DFT results

wurtzite zinc(II) oxide (No. 186), Tc on the Zn site, charge +1, spin 2, about Cs symmetry, nucleus: Zn with 4 O at 1.95 to 1.96 Å, 3.41 Å from the atom with the most spin, mean of 2 alike by PBEsol on HSE06 geometries => ⁶⁷Zn electric quadrupole coupling e²qQ/h 7.37 MHz, local spin population from Voronoi analysis 0.017 electrons